First-principles data

Formula & Space group & Theory & Shear modulus (Hill average) [GPa] & Young's modulus (Hill average) [GPa] & Elastic constant C11 [GPa] & Elastic constant C12 [GPa] & Elastic constant C13 [GPa] & Elastic constant C33 [GPa] \\
\hline
Ni$_3$Pd & P$\bar{6}$m2, No. 187 & PET-OMat-S (machine-learned potential) & 63.04 & 170.2 & 289.3 & 151.6 & 126.3 & 310.9 \\
C$_5$Hf$_2$Ti$_4$ & R$\bar{3}$m, No. 166 & PET-OMat-S (machine-learned potential) & 92.51 & 239.8 & 316.6 & 164.7 & 132.1 & 280.4 \\